r2SCAN meta-GGA run on monoclinic Mg₃Te₂S (space group Cc), -1.5% biaxial strain in the (001) plane finished: static εr = 7.1
r2SCAN+D3(BJ)-ATM run on tetragonal lanthanum copper oxytelluride (space group P4/nmm), on the lattice of AcCuOTe finished: static εr = 23.7
DFT (PBEsol) run on monoclinic cesium lead zinc selenide (Cs₂PbZn₂Se₄) (space group C2/m) finished: static εr = 16.6
DFT (PBEsol) run on rhombohedral magnesium gallium oxide (Mg₃Ga₂O₆) (space group R3m), -2.4% biaxial strain in the (0001) plane, other dimensions held finished: static εr = 10.2
DFT (PBEsol) run on cubic francium cesium titanium chloride (FrCsTiCl₆) (space group F4̄3m) finished: static εr = 6.8
DFT-LDA run on tetragonal sodium indium gallium selenide (Na₂InGaSe₄) (space group I4̄2m) (remark: doubtful) finished: static εr = 8.5
r2SCAN meta-GGA run on Cs2SrPb2Se4 (space group C2/m), -1% biaxial strain in the (001) plane finished: static εr = 11.0
DFT (PBEsol) run on zircon-type LuVO4 (space group I41/amd), -1% uniaxial strain along [110] finished: static εr = 12.1
DFT (PBEsol) run on orthorhombic magnesium cadmium zinc selenide (MgCd₂Zn₂Se₅) (space group Imm2) (remark: doubtful) finished: static εr = 10.1
DFT (PBEsol) run on Ca4P2ClI (space group R-3m) finished: static εr = 13.5
r2SCAN+D3(BJ)-ATM run on tetragonal NaLiHgSiSe₄ (space group I4̄) finished: static εr = 11.3
r2SCAN meta-GGA run on orthorhombic LiGeNO (space group Pmmn) finished: static εr = 21.0